## In3Rh2Zr2 in No. 12
r²SCAN results
interband contribution to ε_2 at 0.5 eV: 59
interband contribution to ε_2 at 0.75 eV: 38
interband contribution to ε_2 at 1 eV: 34
interband contribution to ε_2 at 1.25 eV: 29
interband contribution to ε_2 at 1.5 eV: 25
interband contribution to ε_2 at 2 eV: 19

## Al4InRh5 in No. 123
r²SCAN results
calculated electronic band gap: 0.00 eV

## AmCa2SbO6 in No. 7
r²SCAN results
nearest-neighbour bond length d(Sb–O): 1.98 Å
nearest-neighbour bond length d(Ca–O): 2.27 Å
nearest-neighbour bond length d(Am–O): 2.31 Å

## In3Rh2Ti2 in No. 166
r²SCAN results
mean Bader atomic volume of titanium: 10.9 Å³
mean Bader atomic volume of rhodium: 22.6 Å³
mean Bader atomic volume of indium: 20.2 Å³

## Eu2ZnB2O6 in No. 12, 151Eu Mössbauer parameters
r²SCAN results
Eu isomer shift δ (vs. EuF3): -13.7 mm/s
quadrupolar coupling constant at the Eu nucleus: 10.49 mm/s
principal EFG component V_zz at the Eu site: 8.35 ×10²¹ V/m²
η_Q(Eu): 0.33

## Rb4H2ClF in P2/m
r2SCAN+rVV10 results
principal EFG component V_zz at the Cl site: 0.65 ×10²¹ V/m²
η_Q(Cl): 0.11
Cl quadrupolar coupling magnitude: 1.28 MHz
highest ν_NQR(Cl): 0.640 MHz
principal EFG component V_zz at the F site: -0.33 ×10²¹ V/m²
η_Q(F): 0.25

## Al3Cu2NiHf2Sc in No. 38
r²SCAN results
maximum ρλ over the transport axes: 23.5 ×10⁻¹⁶ Ω m²

## AuCuF5 in No. 15
r2SCAN+rVV10 shifted to the HSE06 gap results
refractive index for 589 nm light polarised at an angle of 32° to the a-axis: 1.61
principal index of refraction at λ = 589 nm with vibration direction 35° from c: 1.87
refractive index n_b at 589 nm: 1.88